## cubic perovskite CsCdBr3 (Pm-3m)
AM05 results
remark: doubtful
hole mass (harmonic mean over directions): 1.175 m_e

## CdMg2O6Zn3 (No. 47)
PBEsol results
remark: doubtful: the cell and its end members may not have kept one structure
energy of mixing from MgZnO2 and CdZnO2 in the Pmmm structure: 31.81 meV/atom

## CdSnO3 (C2/m), (100) surface, 5.8 Å film
r2SCAN results
electron affinity: 5.9 eV

## CrNb2CN2 (Imm2)
PBEsol results
volume: 10 Å³/atom